First-principles data

[r2SCAN+rVV10] Cs2IrO2Cl4 [I4/mmm]: electron mass (in the ab plane) = 10 m_e, electron mass (along c) = 13 m_e
[r²SCAN] Rb2LaNb2O7Cl [P4/mmm]: electron mass (in the ab plane) = 0.38 m_e
[r²SCAN] CsKMgF4 [I4mm]: electron mass (in the ab plane) = 0.58 m_e, electron mass (along c) = 0.57 m_e
[r2SCAN+rVV10] BaYAgSe2S [Cmcm]: electron mass (along a) = 0.39 m_e, electron mass (along b) = 0.79 m_e, electron mass (along c) = 0.99 m_e
[r2SCAN+rVV10] Rb4Ag2BiAs [Amm2]: electron mass (along a) = 0.23 m_e, electron mass (along c) = 0.28 m_e, electron mass (along b) = 0.30 m_e
[r2SCAN+U] NaTi2Cl6 [C2/m]: electron mass (along a) = 4.7 m_e, electron mass (along b) = 5.8 m_e
[r2SCAN+rVV10] Li2Pb2WO6 [P-3]: electron mass (in the ab plane) = 0.77 m_e, electron mass (along c) = 0.53 m_e
[r2SCAN+rVV10] C22H20CuN4O6 [P-1]: electron mass (at 6° from [1−10]) = 5.5 m_e
[r2SCAN+rVV10] CsNaSbCl6 [P312]: electron mass (in the ab plane) = 34 m_e
[r²SCAN] Na8CmO6 [P-1]: electron mass (at 12° from c) = 3.5 m_e, electron mass (at 30° from [101]) = 5.3 m_e, electron mass (at 11° from the normal to the ac plane) = 8.5 m_e
[r2SCAN+rVV10] CsTlCdBr4 [P21/m]: electron mass (along b) = 0.98 m_e, electron mass (at 20° from a) = 1.4 m_e, electron mass (at 7° from [101]) = 2.4 m_e
[r²SCAN] K3Sc(PO4)2 [P-3]: electron mass (in the ab plane) = 2.2 m_e, electron mass (along c) = 14 m_e